Compound  Case  Theory  Remark  Result
Ru(acac)3 adsorbed on Al-terminated RuAl(100) precovered with 11.2 H per nm²  1.61 nm² cell, acac: acetylacetonate  rev-vdW-DF2  this method missed its lab check on clean surfaces  adsorbate binding energy (negative = attractive) -5.05 eV; adsorption energy relative to that on the clean surface (positive = destabilized) -1.57 eV
acetylacetone (enol) adsorbed on GaN(0001), with H on three in four of the top Ga atoms  adsorbed as the whole molecule, 0.95 per square nanometre  r²SCAN+rVV10  not checked against measurements; the slab has an unscreened polarization field; at best metastable, as a reacted form is lower in r2SCAN+rVV10; a bond of the surface opens  electronic adsorption energy ΔE$_{ads}$, exothermic negative -1.79 eV
RuCp2 adsorbed on bare β-Si3N4(10-10)  adsorbed as the whole molecule, 0.76 per square nanometre  HSE06-D3//r²SCAN+rVV10  not checked against measurements  electronic adsorption energy ΔE$_{ads}$, exothermic negative -2.02 eV
H2O adsorbed on Si-terminated NiSi2(111) precovered with 15.6 Si per nm²  1.15 nm² cell  r²SCAN+rVV10//rev-vdW-DF2  the same calculation in rev-vdW-DF2 missed its lab check on clean surfaces  adsorbate binding energy (negative = attractive) -0.20 eV
Ti(OiPr)4 adsorbed on bare GaAs(110)  adsorbed as the whole molecule, 0.55 per square nanometre  r²SCAN+rVV10  this method missed its lab check  electronic adsorption energy ΔE$_{ads}$, exothermic negative -1.92 eV
atomic Cl adsorbed on Ru/Si-terminated CsCl-type RuSi(110) precovered with 8.2 Cl per nm²  cell cross-section 0.97 nm^2  r²SCAN+rVV10//rev-vdW-DF2  the same calculation in rev-vdW-DF2 missed its lab check on clean surfaces; the surface itself rearranges; the layer rearranges into a higher form than its reference, and a lower one may exist; the layer has a lower arrangement that the search missed; the search may have missed a lower arrangement of the layer  adsorbate binding energy (negative = attractive) -2.30 eV; adsorption energy relative to that on the clean surface (positive = destabilized) 0.77 eV
WCl$_5$ adsorbed on bare rutile-phase TiO$_2$(110)  adsorbed as the whole molecule, 0.87 per square nanometre  rev-vdW-DF2//r²SCAN+rVV10  not checked against measurements; the gap nearly closes, so it's sensitive to the cell and method; depends on the slab's thickness; at best metastable, as a reacted form is lower in r2SCAN+rVV10  electronic adsorption energy ΔE$_{ads}$, exothermic negative -1.29 eV
N$_2$ adsorbed on 4H-SiC(0001) with monolayer H termination of the top Si atoms  adsorbed as the whole molecule, 1.02 per square nanometre  HSE06-D3//r²SCAN+rVV10  not checked against measurements  electronic adsorption energy ΔE$_{ads}$, exothermic negative -0.10 eV